Computed values

formula, space group, case, method, remark, result
Pb2Pd3Se2, "R-3m, No. 166", "Vac_{Se}[0] defect, simulation box of 28 atoms", DFT-PBEsol, -, electronic DOS in a window of about ±0.4 eV centered on the Fermi energy 0.386 states/eV per atom
Ag6CaGa4, "P-6m2, No. 187", "Cd_{Ga} defect (9-fold site), 1/12 substitution", DFT (LDA), -, electronic DOS in a window of about ±0.4 eV centered on the Fermi energy 0.361 states/eV per atom
Ga6Mg5Zn, "Immm, No. 71", "Al_{Mg} defect (site 1 of 3), 1/15 substitution", DFT-r2SCAN, -, electronic DOS in a window of about ±0.4 eV centered on the Fermi energy 0.319 states/eV per atom
MoRu3Al2, Cmmm, -, WC, -, electronic DOS in a window of about ±0.4 eV centered on the Fermi energy 0.394 states/eV per atom
CCrNTi, "P-1, No. 2", -, DFT-PBEsol, -, electronic DOS in a window of about ±0.4 eV centered on the Fermi energy 0.479 states/eV per atom; largest on-site spin moment 1.703 μ_B
Y5Zn2Bi, I4/mcm, -, r2SCAN+SOC, -, electronic DOS in a window of about ±0.4 eV centered on the Fermi energy 0.802 states/eV per atom
La6P2RhS3, "C2/m, No. 12", -, DFT-r2SCAN, -, electronic DOS in a window of about ±0.4 eV centered on the Fermi energy 0.484 states/eV per atom
Mo4Ni3, "Cmmm, No. 65", "Ti_{Mo} defect (15-fold site), 1/16 substitution", r2SCAN+SOC, -, electronic DOS in a window of about ±0.4 eV centered on the Fermi energy 1.087 states/eV per atom
SrCaCu4O6, Pmm2, -, DFT (LDA), -, electronic DOS in a window of about ±0.4 eV centered on the Fermi energy 0.295 states/eV per atom
MgRh3In2, Cmmm, -, DFT-r2SCAN, -, electronic DOS in a window of about ±0.4 eV centered on the Fermi energy 0.254 states/eV per atom
Fe4P4Ti3, "Immm, No. 71", "Mo_{Ti} defect (6-fold site), 1/9 substitution", DFT-r2SCAN, -, electronic DOS in a window of about ±0.4 eV centered on the Fermi energy 0.607 states/eV per atom
Mg2Th, "Fd-3m, No. 227", "Th_{Mg}[0] defect, simulation box of 24 atoms", MS-PBEl, -, electronic DOS in a window of about ±0.4 eV centered on the Fermi energy 1.008 states/eV per atom
Pd8Ru, "I4/mmm, No. 139", -, DFT-PBEsol, -, electronic DOS in a window of about ±0.4 eV centered on the Fermi energy 1.461 states/eV per atom; spin polarisation of the electronic states near the Fermi level -0.25 %; largest on-site spin moment 1.458 μ_B
CaNi2Pd, "R-3m, No. 166", -, DFT-HSE06, -, electronic DOS in a window of about ±0.4 eV centered on the Fermi energy 0.300 states/eV per atom; spin polarisation of the electronic states near the Fermi level -29.72 %; largest on-site spin moment 0.714 μ_B
La3P2S, "P-3m1, No. 164", "Vac_{La}[0] defect (next to 3 P and 3 S), simulation box of 54 atoms", DFT-r2SCAN, doubtful, electronic DOS in a window of about ±0.4 eV centered on the Fermi energy 0.232 states/eV per atom
IrY8Zn2, "P-1, No. 2", "Vac_{Zn}[0] defect, simulation box of 33 atoms", DFT-r2SCAN, -, electronic DOS in a window of about ±0.4 eV centered on the Fermi energy 0.833 states/eV per atom
HfSb2, "P4/nmm, No. 129", "Sb_{Hf}[0] defect, simulation box of 24 atoms", HISS, -, electronic DOS in a window of about ±0.4 eV centered on the Fermi energy 0.297 states/eV per atom
1T-TiTe2, P-3m1, "Ge substituting for Ti, 25% Ge", rVV10, -, electronic DOS in a window of about ±0.4 eV centered on the Fermi energy 0.574 states/eV per atom
CuZn7Zr8, "Cmmm, No. 65", middle pair, DFT-r2SCAN, -, electronic DOS in a window of about ±0.4 eV centered on the Fermi energy 0.647 states/eV per atom
NbRh5ScZr5, "P1, No. 1", dopants far apart, SG4, -, electronic DOS in a window of about ±0.4 eV centered on the Fermi energy 0.743 states/eV per atom
ordered NbW0.5Mo0.5Si4, "Cmm2, No. 35", "Vac_{Si}[0] defect (next to 4 Nb, 5 Si and 1 W), simulation box of 36 atoms", DFT-r2SCAN, -, electronic DOS in a window of about ±0.4 eV centered on the Fermi energy 0.329 states/eV per atom
CoFe3MnNiPd2, "C2/m, No. 12", -, HISS, "doubtful: the run may have ended in a false, metastable or unconverged electronic or spin state", electronic DOS in a window of about ±0.4 eV centered on the Fermi energy 0.199 states/eV per atom; spin polarisation of the electronic states near the Fermi level -19.02 %
BeLi2Sn, "F-43m, No. 216", -, WC, -, electronic DOS in a window of about ±0.4 eV centered on the Fermi energy 0.054 states/eV per atom
Al2Ru3Ti, "P4/mmm, No. 123", "Ru_{Al}[0] defect, simulation box of 24 atoms", MVS, -, electronic DOS in a window of about ±0.4 eV centered on the Fermi energy 0.600 states/eV per atom